Calculated properties

Within r2SCAN+U, MnO$_{6}$Y$_{2}$Zn [P2$_{1}$/c] (at a temperature of 600 K) is found to have a lattice thermal conductivity within one 100 nm grain (a) of 2.3 W/(m K), a lattice thermal conductivity within one 100 nm grain (b) of 2.3 W/(m K) and a lattice thermal conductivity within one 100 nm grain (c) of 2.4 W/(m K). GeSe$_{3}$Si [C2/m] was studied in HSE06+SOC, where its undoped Seebeck coefficient (best conducting, 900 K) equals -258 μV/K, its undoped Seebeck coefficient (second, 900 K) equals -863 μV/K and its undoped Seebeck coefficient (third, 900 K) equals -826 μV/K. Mg$_{3}$O$_{8}$Ta$_{2}$ [C2/c] (at a temperature of 300 K) was studied in r²SCAN, where its median free path (heat carriers) equals 52 nm, its median speed (heat carriers) equals 2.6 km/s and its median lifetime (heat carriers) equals 19 ps. AlO$_{6}$Y$_{3}$ [Cmc2$_{1}$] (at a temperature of 300 K) was studied in r²SCAN, where its lattice thermal conductivity equals 5.3 W/(m K), its isotopically pure lattice thermal conductivity equals 5.3 W/(m K), its lattice thermal conductivity in 100 nm grains equals 3.6 W/(m K), its lattice thermal diffusivity equals 2.2 mm²/s, its isochoric heat capacity equals 2.42 MJ/(m³ K) and its heat capacity weighted anharmonic linewidth percent of frequency equals 1.8.